Simulation summary

Formula	Symmetry	System	Theory	Remark	Result
CaCu$_2$Ge$_2$	I4/mmm	structure optimized with r2SCAN	LAK + Boltzmann transport with a constant mean free path	the same calculation in r2SCAN missed its lab check	n$_H$(295 K) from the magnitude of the mean Hall coefficient 5.95 ×10²² cm⁻³; carrier Hall mobility normalised to a mean free path of 1 nm at 295 K 0.834 cm² V⁻¹ s⁻¹
amorphous Ga-Zn-O with Ga:Zn = 1:2	-	O atom (bonded to 1 Ga and 3 Zn at 1.83 to 2.07 Å), defect-free, melt-quenched sample 1	DFT-r2SCAN	such values missed their lab check; a learned potential made the glass	¹⁷O NMR quadrupolar coupling parameter C_Q 1.54 MHz; asymmetry η$_Q$ of the quadrupole coupling tensor 0.84
pseudomorphically strained V thin film on an adsorbate-free ZrN(100) substrate	-	-	DFT-PBEsol	the same calculation in r2SCAN+rVV10 missed its lab check on wetting	differential formation energy per atom of monolayer 1, unstrained bulk metal reference (wetting if negative) 1.39 eV; ΔE$_f$ (ML 2) per atom vs. unstrained bulk metal -0.63 eV; ΔE$_f$ (ML 3) per atom vs. unstrained bulk metal 0.12 eV; first-monolayer wetting energy per unit area relative to the bulk metal (negative = wetting) 2.13 J/m²
EtCpH/Ru(10-15)	-	EtCpH: 1-ethylcyclopentadiene	rev-vdW-DF2	this method missed its lab check on binding energies	harmonic ΔG$_{ads}$ at 200 °C, 10 Pa -1.63 eV; harmonic ΔG$_{ads}$ at 300 °C, 10 Pa -1.34 eV; harmonic ΔG$_{ads}$ at 400 °C, 10 Pa -1.05 eV
otherwise bare Si(001)-2×1 surface with rebonded SB-type steps	-	reaction SiH2Cl* → SiH2* + Cl* (decomposition of an adsorbed fragment; the group's Cl moves to a surface Si atom that is three or more bonds from its site, and its Si atom bonds to a surface Si atom that is bonded to its site) at two neighbouring rebonded atoms at a step's foot (Si-SiH2Cl and Si-Cl), surface supercell of 4.73 nm²	RPBE//r²SCAN+rVV10	not checked against measurements; a bare dimer is flat rather than buckled in some state; its electronic state is in doubt; the steps were kept buckled, though a level form with spins is lower in some methods	energy of the products relative to the reactants -0.16 eV; reaction energy for forming the product at the most favorable site found -0.09 eV
initially bare Si0.5Ge0.5(100), with buckled dimers (p(2×2)), after adsorbing 3.3 Br per nm²	-	reaction 1/2 Br2(g) → Br(surface), 1.23 nm² cell	(RPA+rSE)@PBEsol//r²SCAN+rVV10	r2SCAN+rVV10 missed its lab check on metals; one random arrangement of the alloy	coverage-averaged reaction energy, 0 → this coverage -2.19 eV
bilayer of WSSe (Se-W-S from the bottom) on WSe2 midway between AbA BcB and AbA CaC stacking	-	bottom-up stacking notation, uppercase anions, strained into a commensurate 1×1 cell	optB86b-vdW	not checked against measurements; sensitive to the choice of valence shells	total energy relative to the AbA BcB configuration 14.69 meV per unit cell; interlayer distance between facing atomic planes 3.339 angstrom
SrCu$_2$Sb$_2$	P4/nmm	structure optimized with r2SCAN	PBEsol + Boltzmann transport with a constant relaxation time	the same calculation in r2SCAN missed its lab check on Hall coefficients for a constant mean free path; so anisotropic that a polycrystal's value can lie far from the mean	295 K ordinary Hall coeff. (low field, B along a, − for electrons, + for holes) 6.35 ×10⁻¹⁰ m³/C; normal Hall coefficient at 295 K in a weak magnetic field parallel to c (negative for n-type conduction) 1.40 ×10⁻¹⁰ m³/C; ordinary Hall effect (OHE) coefficient averaged over orientations at 295 K (weak field, negative for electrons) 4.70 ×10⁻¹⁰ m³/C
hydroxylated m-HfO$_2$(-111) (2.3 terminal OH/nm², 2.3 bridging OH/nm²)	-	reaction O-H* + MoO2Cl2 → O-MoO2Cl* + HCl, supercell area of 1.31 nm²	r²SCAN+rVV10	-	H–Cl separation at the saddle point for the bond that forms 1.83 angstrom; Mo–O separation at the saddle point for the bond that forms 1.93 angstrom; d$_{TS}$(O–H) of the bond cleaved in the reaction 1.05 angstrom; d$_{TS}$(Mo–Cl) of the bond cleaved in the reaction 3.31 angstrom; lower bound on the imaginary frequency of the transition state 46 1/cm
reaction Sc(Me-amd)* → Sc(CH3NC(CH3)NCH2)* + H* on Sc/Si-terminated ScSi(010) (axes c < a < b)	-	Me-amd: N,N'-dimethylacetamidinate	rev-vdW-DF2	this method puts whole depositions too far uphill; the program warned about an electronic state	Δ$_r$E for separately adsorbed species 0.11 eV
gallium(III) nitride	-	O at an interstitial site (O$_{\mathrm{i}}$), charge -1, spin 1/2, about Cs symmetry, nucleus: O with 3 Ga at 1.80 to 2.11 Å, part of the defect, 2.1 Å from the atom with the most spin	r²SCAN on HSE06 geometries	this charge is never the stable one	∫(ρ↑ − ρ↓) dV over the atom's Voronoi cell 0.264 electrons
aniline adsorbed on bare Ta(110)	-	coverage 0.81 per nm², intact	r²SCAN+rVV10 in VASP	this method missed its lab check	electronic adsorption energy ΔE$_{ads}$, exothermic negative -3.94 eV
H_i close to the Si(001)–HfO$_2$ boundary	-	6.9 Å into the amorphous HfO2 from interface 2, the lower (001) face of Si against HfO2, bonded to 1 O at charge +1, bonded to 2 Hf at charge -1	DFT-HSE06	one site in one model; shallow levels aren't counted	charge state stable for all Fermi levels in the Si band gap 1 e
SrPb	Cmcm	after r2SCAN structural relaxation, unit cell with c < a < b	r²SCAN + Boltzmann transport with a constant mean free path	this method missed its lab check; a component's sign depends on the scattering that is assumed; so anisotropic that a polycrystal's value can lie far from the mean	295 K ordinary Hall coeff. (low field, B along a, − for electrons, + for holes) -22.8 ×10⁻¹⁰ m³/C; low-field Hall coefficient R$_0$ for H ∥ b at T = 295 K 1.04 ×10⁻¹⁰ m³/C; normal Hall coefficient at 295 K in a weak magnetic field parallel to c (negative for n-type conduction) -9.26 ×10⁻¹⁰ m³/C; ordinary Hall effect (OHE) coefficient averaged over orientations at 295 K (weak field, negative for electrons) -10.3 ×10⁻¹⁰ m³/C
gaseous CrF3	-	-	ωB97M-V//PBE0-D3(BJ)	-	E(BS doublet) − E(quartet) 83.2 kJ/mol
amorphous In-Zn oxide (In:Zn = 1:2)	-	In atom (bonded to 6 O; 3.23 Å from the defect) at interstitial H (charge -1; as H on metal; nearest metals Zn at 1.7 Å, Zn at 1.7 Å, Zn at 1.8 Å, Zn at 2.8 Å and In at 3.2 Å)	LAK on r²SCAN geometries	such values missed their lab check, which had only other elements; a learned potential made the glass; it may ionize in a larger cell; usually not the lowest form at this charge	indium-115 quadrupolar coupling C_Q -88 MHz